Simulation summary

clean Ru(0001), reaction [C4H10Si]* + Ru(tmm)(CO)3 → [C4H10Si]Ru(tmm)(CO)2* + CO (Ru(tmm)(CO)3 = tricarbonyl(trimethylenemethane)ruthenium) at a full inhibitor layer of butylsilane (bound by SiH3(nBu) → SiC4H10* + H2; 6.3 per nm²), less one molecule per cell,, in-plane cell area 1.57 nm²
functional: r2SCAN+rVV10
remark: not checked against measurements; a structure isn't fully relaxed; from a constrained structure, not a true saddle; the reference layer relaxed to a lower form
transition-state level, with the zero of energy at the separated reactants: 6.34 eV
reaction barrier from the adsorbed state: 6.76 eV

bare C54-TiSi2(001), reaction [C2H5O]* + MoCl5 → Cl* + [C2H5O]MoCl4 at a full inhibitor layer of ethanol (bound by EtOH → C2H5O* + H*; 5.1 per nm²), 1.57 nm² cell
functional: r2SCAN+rVV10
remark: not checked against measurements; an unconfirmed saddle; the slab has a lower form
transition-state level, with the zero of energy at the separated reactants: -0.70 eV

(2×1) oxygen-covered Mo(110) surface (½ ML in threefold sites), reaction [C4H9S]* + HfCl4 → Cl* + [C4H9S]HfCl3* at a full inhibitor layer of butanethiol (bound by BuSH → C4H9S* + ½ H2; 5.0 per nm²), less one molecule per cell,, in-plane cell area 1.82 nm²
functional: rev-vdW-DF2//r2SCAN+rVV10
remark: not checked against measurements; the reference layer relaxed to a lower form; the top may be a constrained point on the way into the layer
transition-state level, with the zero of energy at the separated reactants: -0.03 eV

TiN(111):NH (one NH in each N site of the next layer to grow), reaction N-H* + MoOCl4 → N-MoCl4(OH)*, in-plane cell area 0.93 nm²
functional: rev-vdW-DF2//r2SCAN+rVV10
remark: r2SCAN+rVV10 missed its lab check on barriers
transition-state level, with the zero of energy at the separated reactants: -0.82 eV

disordered RuO2 layer on Ru(0001), with 3.8 OH per nm² (a model of ruthenium's native oxide), reaction Hf(NEtMe)4 → C12H31HfN4* + H* (by C-H scission; Hf(NEtMe)4 = tetrakis(ethylmethylamido)hafnium), 1.57 nm² cell
functional: rev-vdW-DF2//r2SCAN+rVV10
remark: r2SCAN+rVV10 missed its lab check on barriers; a structure isn't fully relaxed; its electronic state is in doubt; one patch of a glass that a learned potential made
transition-state level, with the zero of energy at the separated reactants: -1.94 eV

Si(100)-(2×1), with one OH and one H on each dimer, and every OH on the same side of the row, reaction Ru(tmm)(CO)3 → Ru(tmm)(CO)2* + CO (Ru(tmm)(CO)3 = tricarbonyl(trimethylenemethane)ruthenium) at a full inhibitor layer of (dimethylamino)trimethylsilane (bound by SiMe3(NMe2) + H* → SiC3H9* + C2H7N; 3.4 per nm²), less one molecule per cell,, 1.18 nm² cell
functional: r2SCAN+rVV10
remark: not checked against measurements; from a constrained structure, not a true saddle
transition-state level, with the zero of energy at the separated reactants: 1.26 eV
reaction barrier from the adsorbed state: 2.02 eV
shift of the transition-state energy by the inhibitor, inhibited less uninhibited surface, each at its best site: 0.10 eV

clean Cu(111), reaction Hf(NMe2)4 → Hf(NMe2)3* + NMe2* (Hf(NMe2)4 = tetrakis(dimethylamido)hafnium) at a full inhibitor layer of octylphosphonic acid (bound by OctPO3H2 → PC8H18O3* + ½ H2; 5.4 per nm²), less one molecule per cell,, in-plane cell area 1.48 nm²
functional: rev-vdW-DF2//r2SCAN+rVV10
remark: not checked against measurements; a surface atom is drawn up, over an unknown barrier; from a constrained structure, not a true saddle; its electronic state is in doubt; the inhibitors move aside, over an unknown barrier; the reference layer relaxed to a lower form
transition-state level, with the zero of energy at the separated reactants: 4.46 eV
reaction barrier from the adsorbed state: 4.90 eV

OH-terminated amorphous SiO₂ (4.1 OH nm⁻²), reaction CCTBA → Co2(CO)5(C6H10)* + CO (CCTBA = dicobalt hexacarbonyl tert-butylacetylene) at a full inhibitor layer of (dimethylamino)trimethylsilane (bound by SiMe3(NMe2) + H* → SiC3H9* + C2H7N; 2.8 per nm²), in-plane cell area 1.45 nm²
functional: rev-vdW-DF2//r2SCAN+rVV10
remark: not checked against measurements; from a constrained structure, not a true saddle; one patch of a glass that a learned potential made; the slab has a lower form
transition-state level, with the zero of energy at the separated reactants: 3.82 eV
reaction barrier from the adsorbed state: 4.37 eV
shift of the transition-state energy by the inhibitor, inhibited less uninhibited surface, each at its best site: 3.14 eV

OH-terminated amorphous Al₂O₃ (7.2 OH nm⁻²), reaction C10H23Si* + H2 → C10H24Si + H* at a full inhibitor layer of (dimethylamino)dimethyl(octyl)silane (bound by SiMe2(nOct)(NMe2) + H* → SiC10H23* + C2H7N; 2.7 per nm²), in-plane cell area 1.11 nm²
functional: rev-vdW-DF2//r2SCAN+rVV10
remark: r2SCAN+rVV10 missed its lab check on layers' densities and losses; a lower path may exist; crowded by its periodic images; one patch of a glass that a learned potential made; the slab has a lower form
transition-state level, with the zero of energy at the separated reactants: 2.22 eV

Si₀.₅Ge₀.₅(100) surface in which each Si–Ge dimer has OH on Si and H on Ge, with the OH alternating between the two sides of the row, reaction Ge-H* + RuO4 → Ge-(RuO4·H)*, in-plane cell area 1.22 nm²
functional: optB88-vdW//r2SCAN+rVV10
remark: r2SCAN+rVV10 missed its lab check on barriers; its electronic state is in doubt; one random arrangement of the alloy
transition-state level, with the zero of energy at the separated reactants: -0.80 eV

OH-terminated amorphous HfO₂ (6.7 OH nm⁻²), reaction MoCl5 → MoCl4* + Cl* at a full inhibitor layer of trimethoxy(propyl)silane (bound by Si(nPr)(OMe)3 + H* → SiC5H13O2* + CH4O; 2.5 per nm²), in-plane cell area 1.19 nm²
functional: r2SCAN+rVV10
remark: not checked against measurements; from a constrained structure, not a true saddle; one patch of a glass that a learned potential made
transition-state level, with the zero of energy at the separated reactants: 0.66 eV
reaction barrier from the adsorbed state: 1.31 eV
shift of the transition-state energy by the inhibitor, inhibited less uninhibited surface, each at its best site: 3.24 eV

wurtzite CoO(0001) with 5.7 bridging OH per nm² (a model of cobalt's native oxide), reaction [C6H6N]* + Ru(tmm)(CO)3 → [C6H6N]Ru(tmm)(CO)2* + CO (Ru(tmm)(CO)3 = tricarbonyl(trimethylenemethane)ruthenium) at a full inhibitor layer of aniline (bound by aniline + OH* → C6H6N* + H2O; 3.6 per nm²), 1.40 nm² cell
functional: r2SCAN+rVV10
remark: not checked against measurements; from a constrained structure, not a true saddle
transition-state level, with the zero of energy at the separated reactants: 3.65 eV
reaction barrier from the adsorbed state: 4.34 eV

bare NiAl(110) slab, reaction MoO2Cl2 → MoO2Cl2* (between the inhibitors) at a full inhibitor layer of butanethiol (bound by BuSH → C4H9S* + ½ H2; 6.5 per nm²), less one molecule per cell,, in-plane cell area 0.92 nm²
functional: optB88-vdW//r2SCAN+rVV10
remark: not checked against measurements; the reference layer relaxed to a lower form; the top may be a constrained point on the way into the layer
transition-state level, with the zero of energy at the separated reactants: -0.13 eV

amorphous TiO₂ substrate (OH coverage 4.1 nm⁻²) on which Mo(C₆H₆)₂ has reacted to give surface-bound Mo(C₆H₆) and free C₆H₆, reaction Mo(C6H6)* + H2 → MoH(C6H6·H)*, in-plane cell area 1.46 nm²
functional: optB88-vdW//r2SCAN+rVV10
remark: not checked against measurements; a lower path may exist; one patch of a glass that a learned potential made; the precursor's own reaction is doubtful; the reference surface relaxed to a lower form
transition-state level, with the zero of energy at the separated reactants: 0.32 eV

bare W(110), reaction Ru(tmm)(CO)3 → Ru(tmm)(CO)2* + CO* (Ru(tmm)(CO)3 = tricarbonyl(trimethylenemethane)ruthenium) at a full inhibitor layer of butanal (bound by butanal → C4H7O* + ½ H2; 4.0 per nm²), less one molecule per cell,, 1.48 nm² cell
functional: optB88-vdW//r2SCAN+rVV10
remark: not checked against measurements; the inhibitors move aside, over an unknown barrier; the top may be a constrained point on the way into the layer; the top may be too high
transition-state level, with the zero of energy at the separated reactants: 0.55 eV

clean Rh(111), reaction HfCl4 → HfCl4* (between the inhibitors) at a full inhibitor layer of (dimethylamino)trimethylsilane (bound by SiMe3(NMe2) → SiC5H14N* + ½ H2; 2.0 per nm²), in-plane cell area 0.99 nm²
functional: optB88-vdW//r2SCAN+rVV10
remark: not checked against measurements; its electronic state is in doubt; r2SCAN+rVV10's magnetism here may be an artefact; the inhibitors move aside, over an unknown barrier; the top may be a constrained point on the way into the layer
transition-state level, with the zero of energy at the separated reactants: -0.06 eV
reaction barrier from the adsorbed state: 0.80 eV